Computed values

With PBEsol, we obtain for Fe3As2O8 (P-1) (-2% biaxial strain in the (001) plane) a density of states within about 0.4 eV of the Fermi level of 0.522 states/eV per atom, a spin polarisation near the Fermi level of -97.61 %, a largest spin moment on one atom of 3.413 μB, an energy relative to the unstrained cell of 5.154 meV/atom and a mean in-plane stress, positive in tension of -3.273 GPa.
Calculations on tetragonal CoAg7 (I4/mmm, #139) with r2SCAN (remark: doubtful: it includes the strain energy of another functional's geometry) yield a formation energy of 0.15 eV per atom.
With vdW-DF, we obtain for tetragonal Ag12Bi3Sn (P4/mmm, #123) a calculated band gap of 0.00 eV.
Calculations on epsilon-dititanium nitride with PBEsol+DMFT yield a largest lasting moment of a d shell in the paramagnet of 0.063 μB, a largest instantaneous moment of a d shell of 1.562 μB and a mass enhancement of the quasiparticles of 1.184.